ScGaPAs (R3m) / PET-OMAD-S (machine-learned potential) / arithmetic mean of the Voigt and Reuss shear moduli: 9.34 GPa / VRH Young's modulus: 26.72 GPa / elastic constant C11: 88.74 GPa / elastic constant C12: 45.55 GPa / elastic constant C13: 48.75 GPa / elastic constant C33: 122.4 GPa